Task: estimate the r²SCAN molecular dynamics result for one impact of a neutral 25 eV Ar atom on initially bare W(110) after adding 14.2 F per nm² (incident along the normal, aimed at a point 0.1 Å from the middle of the widest gap between the top atoms, on a line that passes 1.92 Å from F 1.6 Å above the top and 1.74 Å from F 1.2 Å above the top, slab at 0 K, depths below the host's highest atom, negative above it) (remark: one trajectory, not a mean).
Answer: E_kin of the projectile at 1.2 fs 25.01 eV, E_kin of the projectile at 7.1 fs 24.88 eV, E_kin of the projectile at 13 fs 23.92 eV, E_kin of the projectile at 19 fs 20.73 eV, E_kin of the projectile at 26.8 fs 13.07 eV and E_kin of the projectile at 32.8 fs 3.03 eV

Task: estimate the rev-vdW-DF2 result for the band of the C-C stretch of CH3 bonded to C (mixed with the twist of SiH2 bonded to N and O; Si-N stretch of NH bonded to C and Si; the 3rd highest in wavenumber of 4 such; one mode per cell) at the reacting site before the step O-SiH2(NHtBu)* + H2O → O-SiH2(OH)* + tBuNH2 (earlier: SiH2(NHtBu)2 binds at O-H and loses NHtBu as tBuNH2) on amorphous InGaZnO4 with 6.9 OH/nm² (slab model with a cell area of 1.2 nm²) (remark: not checked against measurements; one small patch, and a learned potential made the glass).
Answer: IIR per cell (E ⊥ surface) 4.2 km/mol

Task: estimate the r2SCAN result for a Ga atom (bonded to 4 O; 3.39 Å from the defect) at an O vacancy holding one H (charge -1; as H on metal; the missing O was bonded to 1 In and 2 Ga; nearest metals In at 1.8 Å, Ga at 2.0 Å, Ga at 2.2 Å, Ga at 3.3 Å and Ga at 3.5 Å) in amorphous In-Ga oxide (In:Ga = 1:5) (remark: such values missed their lab check; a learned potential made the glass; metals trap two of the electrons, and in HSE06 such forms are almost never as stable as charge +1).
Answer: ⁷¹Ga quadrupole coupling C_Q (eQV_zz/h) 22.0 MHz and η (EFG) 0.79

Q: What does RPBE on rescaled r²SCAN geometries give for an unsupported (100) film with a thickness of 0.8 nm, made of Al2Cu (No. 140) (8 atomic layers, Al termination on both faces, as-cut d12 = 1.09 Å to the subsurface Al layer, ordered H overlayer on the top face, coverage 3.5 atoms nm⁻²)?
A: The density of states at the Fermi energy per conductor atom is 0.357 states/(eV atom).

Task: estimate the PBEsol result for the band of the antisymmetric Hf-O stretch of OH bonded to two Hf (one mode per cell) at the reacting site after the step O-H* + HfCl4 → O-HfCl3* + HCl on amorphous HfO2 with 6.7 OH/nm² (slab model with a cell area of 1.2 nm²) (remark: one small patch, and a learned potential made the glass; the product may have lower forms).
Answer: average length of the stretching bonds 2.117 angstrom

Q: What does PBEsol ΔSCF on HSE06 geometries give for an In atom (bonded to 6 O at 2.08 to 2.41 Å; 2.8 Å from the defect's centre; 0.7 Å into the amorphous InGaZnO4 from the interface) at an O vacancy with added N (charge +5; 1.9 Å into the amorphous InGaZnO4 from the interface) in a stack of amorphous Al2O3/amorphous InGaZnO4 heterostructure (remark: atoms' shifts narrowly missed their lab check; one small model of the interface; includes a wider rearrangement of the stack; an unsure alignment; atoms move off their sites; the passivant doesn't stay bonded at the defect)?
A: The In 3d core-level shift relative to the same atom in the defect-free structure is 1.03 eV, the In 3d ΔBE, initial-state part (with defect minus without, same atom) is 1.14 eV and the final-state (screening) contribution to the In 3d binding energy shift relative to the same atom in the defect-free structure is -0.11 eV.

Task: estimate the r²SCAN+rVV10 result for a Sn atom (in ClHOSn; bonded to O and Cl, and to 2 O of the surface) of the adsorbed product of the step O-SnCl3* + H2O → O-SnCl2(OH)* + HCl (earlier: SnCl4 binds at O-H and loses Cl as HCl) on hydroxylated (0001) slab of wurtzite ZnO (bridging OH: 5.6 nm⁻²) (surface coverage 0.92 nm⁻²) (remark: the slab has an unscreened polarization field; the product may have lower forms).
Answer: d(Sn–O) 2.09 angstrom, d(Sn–Cl) 2.31 angstrom, d_min(Sn_ads–O_surf) 1.90 angstrom, maximum Sn–O bond distance to the substrate 2.02 angstrom and vertical offset Δz from the highest non-H atom of the pre-adsorption surface 1.3 angstrom

Q: What does HISS give for a Si vacancy with added 4 H near the interface of pseudomorphic Si0.75Ge0.25 on Si(001) (distance from interface 1 into the Si: 3.4 Å) (remark: one site in one model; not checked against measurements)?
A: The binding energy of 4 H atoms with respect to free atoms, positive for bound, Fermi level at the Si0.75Ge0.25 valence-band edge is 12.78 eV and the E_bind (positive = bound) referenced to 4 H atoms in vacuum, EF = EC of Si0.75Ge0.25 is 12.18 eV.

Q: What does r²SCAN+rVV10 give for the etch step (*O)2SiF2 + HCl(g) + NH3(g) → (*O)SiClF2 + *OH + NH3(g) (HCl breaking the Si-O back bond, with NH3 as the proton's relay; once the site has reacted with 1 HF) on SiO2(101) surface in the α-cristobalite phase with a silanol number of 4.9 OH/nm² (single silanols) (lateral cell size: 1.63 nm²) (remark: a proton is already shared or passed in the adsorbed state; the saddle covers only a later part of the step)?
A: The ZPE correction to Ea (adsorbed state → TS) is -0.10 eV.

Q: What does rev-vdW-DF2 give for an ordered monolayer of the carboxylic acid C11H5F17O2 (R-COOH → RCOO* + ½ H2, R = 1H,1H,2H,2H-perfluorodecyl) on unmodified nickel (111) (Γ = 2.4 molecules nm⁻², 1/cell) (remark: not checked against measurements)?
A: The grafting energy per molecule from the vapour onto the ungrafted surface (favourable when negative) is -1.45 eV, the area-normalised energy of reaction between the uncoated substrate and the vapour (negative when exothermic) is -3.5 eV/nm² and the work function of the bare surface is 5.36 eV.

Q: What does r2SCAN give for an In atom (bonded to 5 O; 3.20 Å from the defect) at an O vacancy (charge +2; the missing O was bonded to 3 In; nearest metals In at 2.2 Å, In at 2.3 Å, In at 2.4 Å, In at 3.1 Å and In at 3.2 Å) in amorphous-phase In2O3 (remark: such values missed their lab check, which had only other elements; a learned potential made the glass)?
A: The C_Q(¹¹⁵In) is -288 MHz and the η (EFG) is 0.41.

Q: What does r2SCAN give for an O atom (bonded to 1 In and 3 Ga; 3.08 Å from the defect) at an O vacancy (charge 0; the missing O was bonded to 2 In and 1 Ga; nearest metals Ga at 1.5 Å, In at 1.8 Å, In at 2.3 Å, Ga at 3.4 Å and Ga at 3.4 Å) in a-InGaO (In:Ga = 1:2) (remark: such values missed their lab check; a learned potential made the glass)?
A: The electric quadrupole coupling constant C_Q of the O-17 nucleus is 3.16 MHz and the η (EFG) is 0.49.